Computed values

When Mg2CdZnO4 [P4/mmm] (-1.5% biaxial strain in the (100) plane, other dimensions held) is calculated with PW91, the calculated E_g is 0.25 eV.
When CrIr3Si4 [R3, #146] is calculated with DFT-PBEsol, the calculated E_g is 0.00 eV.